Calculated properties

Calculations on HfAl [P4/mmm] with PET-OMat-S (machine-learned potential) yield an elastic constant C44 of 95.14 GPa, a Poisson's ratio (Hill average) of 0.285, a longitudinal speed of sound in a polycrystal of 4.385 km/s, a transverse speed of sound in a polycrystal of 2.404 km/s and an elastic Debye temperature of 300.1 K.
Calculations on TiNbCAl [R3m] with PET-MAD-S 1.6 (machine-learned potential) yield an elastic constant C44 of 94.39 GPa, a Poisson's ratio (Hill average) of 0.230, a longitudinal speed of sound in a polycrystal of 7.408 km/s, a transverse speed of sound in a polycrystal of 4.385 km/s and an elastic Debye temperature of 596.8 K.
With PBEsol, we obtain for InScSe3 [P6_3/mmc] an elastic constant C44 of 21.86 GPa and a Poisson's ratio (Hill average) of 0.394.
With PET-OMat-S (machine-learned potential), we obtain for InAlAs2 [P3m1] an elastic constant C44 of 26.51 GPa, a Poisson's ratio (Hill average) of 0.266, a Vickers hardness (empirical estimate) of 4.619 GPa, a longitudinal speed of sound in a polycrystal of 4.579 km/s, a transverse speed of sound in a polycrystal of 2.585 km/s and an elastic Debye temperature of 287.3 K.
Calculations on ordered Mg0.2Hg0.8Se0.4Te0.6 [I-4m2] with PET-MAD-S 1.6 (machine-learned potential) yield an elastic constant C44 of 20.00 GPa, a Poisson's ratio (Hill average) of 0.358, a longitudinal speed of sound in a polycrystal of 2.901 km/s, a transverse speed of sound in a polycrystal of 1.364 km/s and an elastic Debye temperature of 143.4 K.
With LDA, we obtain for ordered In0.5Al0.5As0.5Sb0.5 [R3m] (in the InGaAsSb lattice) an elastic constant C44 of 25.70 GPa, a Poisson's ratio (Hill average) of 0.284, a longitudinal speed of sound in a polycrystal of 4.428 km/s, a transverse speed of sound in a polycrystal of 2.434 km/s and an elastic Debye temperature of 266.9 K.
With PET-OMat-S (machine-learned potential), we obtain for CoAl2Cu [P-6m2] an elastic constant C44 of 52.69 GPa, a Poisson's ratio (Hill average) of 0.302, a longitudinal speed of sound in a polycrystal of 5.978 km/s, a transverse speed of sound in a polycrystal of 3.185 km/s and an elastic Debye temperature of 450.7 K.
With GFN1-xTB (tight binding), we obtain for InGa4N5 [R3m] an elastic constant C44 of 42.83 GPa.